DFT results

compound, space group, system, theory, remark, result
C5H12N2S, P21/c, -, r2SCAN+D3(BJ), -, directional harmonic mean hole mass ⟨1/mh*⟩⁻¹ 3.255 m0
H8TiAs2F6, "P-3m1, trigonal", -, SG4, doubtful, directional harmonic mean hole mass ⟨1/mh*⟩⁻¹ 9.282 m0
InGa2BAs4, "P-4m2, tetragonal", -, DFT-LDA, doubtful: the gap is so narrow that the bands may be inverted, directional harmonic mean hole mass ⟨1/mh*⟩⁻¹ 0.056 m0
Ca2ScAgS4, P2/m, +1.2% uniaxial strain along [100], r2SCAN meta-GGA, -, directional harmonic mean hole mass ⟨1/mh*⟩⁻¹ 0.607 m0; strain-induced change in total energy 0.869 meV/atom; uniaxial stress (tension positive) 1.177 GPa
Ag2ReF6, "P-3m1, trigonal", -, DFT (PBEsol), doubtful, directional harmonic mean hole mass ⟨1/mh*⟩⁻¹ 5.217 m0
In3Ga2P4As, I-4m2, at 6 GPa, DFT (PBEsol), -, directional harmonic mean hole mass ⟨1/mh*⟩⁻¹ 0.164 m0
MgCd3SeTe3, Amm2, -, r2SCAN meta-GGA, -, directional harmonic mean hole mass ⟨1/mh*⟩⁻¹ 0.285 m0
Li5PS4Cl2, "Amm2, orthorhombic", -, DFT (PBEsol), -, directional harmonic mean hole mass ⟨1/mh*⟩⁻¹ 1.363 m0
zinc tin trioxide, "R32, rhombohedral", -, rMS-RPBEl, -, directional harmonic mean hole mass ⟨1/mh*⟩⁻¹ 1.681 m0
ordered In0.5Al0.5Sb, "P-4m2, tetragonal", at 2 GPa, GLLB-SC, -, directional harmonic mean hole mass ⟨1/mh*⟩⁻¹ 0.144 m0
ordered Mg0.25Cd0.75S0.25Se0.75, "P3m1, trigonal", under biaxial strain of -4.5% in the (0001) plane, r2SCAN meta-GGA, -, directional harmonic mean hole mass ⟨1/mh*⟩⁻¹ 0.365 m0; strain-induced change in total energy 32.24 meV/atom; average of the two in-plane principal stresses (tension taken as positive) -4.198 GPa
Li4Nb4SO7, "Cm, monoclinic", under biaxial strain of +2.25% in the (001) plane, DFT (PBEsol), -, directional harmonic mean hole mass ⟨1/mh*⟩⁻¹ 0.704 m0; strain-induced change in total energy 8.953 meV/atom; average of the two in-plane principal stresses (tension taken as positive) 6.323 GPa
Zn2SiO4-V, Imma, -1.2% biaxial strain in the (100) plane, DFT (PBEsol), -, directional harmonic mean hole mass ⟨1/mh*⟩⁻¹ 1.181 m0; strain-induced change in total energy 2.926 meV/atom; average of the two in-plane principal stresses (tension taken as positive) -3.658 GPa
Al7P4As3, "R3m, rhombohedral", -, vdW-DF-C09, -, directional harmonic mean hole mass ⟨1/mh*⟩⁻¹ 0.376 m0
AlPS2Se2, "P1, triclinic", -, DFT (PBEsol), doubtful, directional harmonic mean hole mass ⟨1/mh*⟩⁻¹ 0.813 m0
Sr2Ca4SeTe5, "C2/m, monoclinic", uniaxial strain ∥ [010]: +2%, DFT-LDA, -, directional harmonic mean hole mass ⟨1/mh*⟩⁻¹ 0.333 m0